Crystal  System  Functional  Remark  Difference in vacancy-mediated diffusion activation energy from Ta self-diffusion, taken as barrier difference less vacancy binding energy [eV]
Be substituted at the Ta position in non-crystalline Ir45Ta55  average over sites  r²SCAN  this method missed its lab check; a learned potential made the glass; only 2 sites gave a value; sites were chosen for an easy hop of the host's atom  0.78
Zn substituted at the Ta position in non-crystalline Ni50Ta50  average over sites  PBEsol on r²SCAN geometries  the same calculation in r2SCAN missed its lab check; a learned potential made the glass; only 2 sites gave a value; sites were chosen for an easy hop of the host's atom  0.18